Computed values

According to r2SCAN+rVV10 with HSE06 band edges, Fm-3m PtIn2(111) on I4/m Ga2Te5(100) (remark: this method failed a lab check: a barrier's change between two metals on one substrate) has an n-SBH of 1.14 eV and a p-SBH of 0.36 eV.

At the r2SCAN+rVV10 with HSE06 band edges level, the rhombohedral LaAlO₃ (112̄0)/MgTe (112̄0) heterojunction shows a VBM of the film relative to the substrate of -1.79 eV and a CBM of the film relative to the substrate of 0.34 eV.

At the r2SCAN+rVV10 level, a film of InGaP₂ (100) [zincblende (110)] on CdO (100) shows a work of separation of 0.82 J m⁻², a shortest interatomic distance across the interface of 2.20 Å and an interfacial dipole energy of 1.11 eV.

At the r2SCAN with HSE06 band edges level, a film of PdSn₃ on Ga₂AsSb (001) (remark: this method failed its lab check) shows an n-SBH of 0.20 eV and a p-SBH of 0.21 eV.

At the r2SCAN+rVV10 with HSE06 band edges level, SiGe (110) with a Sc₂C (011̄1) overlayer (remark: this method failed a lab check: a barrier's change between two metals on one substrate) shows an n-SBH of 0.55 eV and a p-SBH of 0.46 eV.

At the r2SCAN+rVV10 level, a film of CoSi₂ (110) on Sb₂S₃ (101) (remark: this method failed a lab check: work of separation) shows a work of separation of 1.42 J m⁻².

At the r2SCAN with HSE06 band edges level, VB2 on 4H-SiC(0001) (remark: this method failed its lab check) shows an n-SBH of 0.36 eV and a p-SBH of 2.78 eV.

At the HSE06 with r2SCAN's spin-orbit shift level, HfS₃/GeS bilayer shows a calculated energy gap of the bottom layer of 2.380 eV and a calculated energy gap of the top layer of 1.937 eV.

According to r2SCAN with HSE06 band edges, a film of Mo₃Si on Si (110), with interfacial Li (remark: this method failed its lab check) has an n-SBH of 0.38 eV and a p-SBH of 0.73 eV.

At the r2SCAN+rVV10 with HSE06 band edges level, MoSe₂ (0001) with a PrMg (100) overlayer (remark: this method failed a lab check: a barrier's change between two metals on one substrate; 4f levels left out) shows an n-SBH of 0.39 eV and a p-SBH of 1.01 eV.

At the r2SCAN+rVV10 with HSE06 band edges level, the CuInSe₂ (103)/CuGaTe₂ (103) heterojunction, coincidence cell 2 (remark: not checked against measurements) shows a VBM of the film relative to the substrate of -0.45 eV and a CBM of the film relative to the substrate of -0.90 eV.

At the r2SCAN+rVV10 level, R-3m PdCoO2(01-15) on P4/nmm LaOF(101) shows a shortest interatomic distance across the interface of 1.86 Å and an interfacial dipole energy of 0.75 eV.

According to r2SCAN+rVV10, a film of SrO (100) on AlInN₂ (010) [wurtzite (10-10)] has a work of separation of 1.07 J m⁻², a shortest interatomic distance across the interface of 2.24 Å and an interfacial dipole energy of -2.40 eV.

At the r2SCAN+rVV10 with HSE06 band edges level, BaWO₄ (001) with a Ti₃AlC (100) overlayer (remark: this method failed a lab check: a barrier's change between two metals on one substrate) shows an n-SBH of 0.93 eV and a p-SBH of 5.29 eV.

According to r2SCAN+rVV10 with HSE06 band edges, Pcca BiGaO3(010) on R-3m MgB9N(0001) has a VBM of the film relative to the substrate of -1.61 eV and a CBM of the film relative to the substrate of -1.03 eV.

At the HSE06 + SOC level, Al0.125Ga0.875As0.5625P0.4375/In0.375Ga0.625As0.125P0.875 on GaAs(001) shows a CBM of the second layer relative to the first layer of -0.132 eV, a VBM of the first layer relative to the second layer of 0.179 eV, a calculated energy gap of the first layer of 1.780 eV and a calculated energy gap of the second layer of 1.828 eV.